Computed values

Formula & Space group & System & Method & Result \\
\hline
Ga4SiSe4 & I-4, No. 82 & - & HSEsol & static dielectric constant 10.6 \\
BiLa2SbO4Se2 & Amm2, No. 38 & - & r²SCAN & density 7.26 g/cm³; energy above competing phases 60 meV/atom; cohesive energy 5.16 eV/atom \\
Ga7GeO12 & R-3 & - & r²SCAN & shear modulus 68 GPa; Young's modulus 184 GPa \\
Os4ThAs9P3 & R3, No. 146 & - & r²SCAN & volume 17.8 Å³ per atom \\
Ru5Zn2Te12 & Pmn2_1, No. 31 & gap: HSE06, wavelength: 365, period: 100, width: 30, height: 100 & Meep, on r2SCAN+rVV10 with the gap of HSE06 & wire-grid extinction ratio at 365 nm 36.2 dB; wire-grid transmittance at 365 nm 70 % \\
Cr2Te2Se & P6_3/mmc, No. 194 & - & r2SCAN+rVV10 & volume 23.7 Å³ per atom \\
CuSbTeSe & Pnma, No. 62 & temperature: 600, bands: hse06, carriers: electrons, doping: 19 & strained cells' stresses (r2SCAN+rVV10) & longitudinal modulus, as AMSET was given it 73 GPa \\
Nd3ON2 & P-3m1, No. 164 & - & r²SCAN & volume 16.7 Å³ per atom \\